Computed values

| Compound | Symmetry | System | Functional | Remark | Result |
|---|---|---|---|---|---|
| monoclinic HfO2 | P21/c | La on Hf's site next to a vacancy of O, charge +2, spin 1/2, on the O site with 3 Hf at a mean 2.08 Å, about C1 symmetry, nucleus: O with 3 Hf at 2.13 to 2.59 Å and 1 O at 2.39 Å, with the most spin | r2SCAN on HSE06 geometries | - | quadrupolar coupling constant χ of oxygen-17 -9.48 MHz; net spin within the atom's Voronoi cell 0.630 electrons |
| α-quartz SiO2 | P3221 | Sn on Si's site next to interstitial H, charge 0, spin 1/2, about C1 symmetry, nucleus: O with 1 Si at 1.60 Å and 1 Sn at 2.01 Å, 2.01 Å from the atom with the most spin | r2SCAN on HSE06 geometries | - | quadrupolar coupling constant χ of oxygen-17 -4.04 MHz; net spin within the atom's Voronoi cell 0.133 electrons |
| monoclinic Ga2O3 | - | substitutional carbon on the oxygen site adjacent to substitutional carbon on the oxygen site, charge -1, spin 1/2, on the O site with 3 Ga at a mean 1.87 Å and the O site with 3 Ga at a mean 1.87 Å, about C2h symmetry, nucleus: O with 3 Ga at 1.83 to 1.96 Å, 3.18 Å from the atom with the most spin, mean of 4 alike | r2SCAN on HSE06 geometries | - | quadrupolar coupling constant χ of oxygen-17 4.87 MHz; net spin within the atom's Voronoi cell 0.006 electrons |
| monoclinic ZnGaInO4 | P2/m | substitutional nitrogen on the oxygen site adjacent to substitutional tin on the gallium site, Ga and Zn ordered in rows, charge +1, spin 1/2, on the O site with 2 Ga and 2 Zn at a mean 2.03 Å, about C1 symmetry, nucleus: O with 1 Zn at 1.99 Å and 3 In at 2.16 to 2.17 Å, 2.89 Å from the atom with the most spin | r2SCAN on HSE06 geometries | - | quadrupolar coupling constant χ of oxygen-17 0.33 MHz; net spin within the atom's Voronoi cell 0.036 electrons |
| alpha-Al2O3 | - | copper in an interstitial position, charge 0, spin 1/2, about C1 symmetry, nucleus: O with 4 Al at 1.87 to 2.00 Å, 1.89 Å from the atom with the most spin | r2SCAN on HSE06 geometries | this charge is never the stable one | quadrupolar coupling constant χ of oxygen-17 2.72 MHz; net spin within the atom's Voronoi cell 0.015 electrons |
| zircon-type HfSiO4 | - | substitutional nitrogen on the oxygen site, charge 0, spin 1/2, about Cs symmetry, nucleus: O with 1 Si at 1.63 Å and 2 Hf at 2.11 to 2.28 Å, 2.82 Å from the atom with the most spin, mean of 2 alike | PBEsol on HSE06 geometries | the sign means little, as η is near 1 | quadrupolar coupling constant χ of oxygen-17 2.49 MHz |